First-principles data

Within r2SCAN, Gd3OsO7 (Amm2) is found to have a convex hull distance ΔE_hull of 0.0 meV atom⁻¹, a cohesive energy per atom of 6.62 eV/atom, a mass density of 8.79 g cm⁻³ and a SOC-corrected formation energy of -2.975 eV/atom.

ZnP3O9 (Cc) was studied in r2SCAN, where its zinc electric field gradient (Vzz) equals 1.52 ×10²¹ V/m², its η of the EFG at Zn equals 0.94, its abs(CQ) for Zn equals 4.47 MHz and its highest ν_NQR(Zn) equals 1.19 MHz.

BaGeP (Pmma) was studied in r2SCAN+rVV10, where its L* equals 62, its redness (a*) equals -1, its CIELAB b* equals 5 and its metric chroma C*ab equals 6.

K2FeSnCl6 (P-1) was studied in r2SCAN+U+rVV10, where its Fe–Cl nearest-neighbor distance equals 2.43 Å, its Sn–Cl nearest-neighbor distance equals 2.79 Å and its K–Cl nearest-neighbor distance equals 3.14 Å.